GGA-PBEsol run on rhombohedral CaCu2Al in R-3m finished: B0 = 61 GPa
PET-OMat-S (machine-learned potential) run on hexagonal Nb4AlGeC2 in P-6m2 finished: B0 = 180 GPa
PET-OMat-S (machine-learned potential) run on orthorhombic BaAu2 in Imma, on the lattice of BaHg2 finished: B0 = 19 GPa
PET-OMAD-S (machine-learned potential) run on monoclinic Zr2V2Ge3 in C2/m finished: B0 = 137 GPa